Q: What does r2SCAN+rVV10 give for C5H3NO3S (Pna21)?
A: The mean atoms-in-molecules (AIM) charge on C is 0.19 e, the mean atoms-in-molecules (AIM) charge on H is 0.15 e, the mean atoms-in-molecules (AIM) charge on O is -0.72 e, the mean atoms-in-molecules (AIM) charge on N is 0.33 e and the mean atoms-in-molecules (AIM) charge on S is 0.43 e.